First-principles data

| crystal | case | theory | remark | lowest principal value of the elastic dipole tensor for q = +1, E_F = E_VBM (positive = expansive) [eV] | intermediate principal component of the defect elastic dipole in charge state +1, Fermi energy at the valence-band maximum, positive for a defect that expands the host [eV] | largest elastic dipole eigenvalue at charge +1, Fermi energy at the valence-band maximum (positive if the lattice expands) [eV] |
|---|---|---|---|---|---|---|
| monoclinic gallium oxide | point defect Mo_Ga, global-minimum configuration found for each charge state | r²SCAN | the supercell may bias an open shell's anisotropy; not checked against measurements | 4.2 | 5.3 | 8.0 |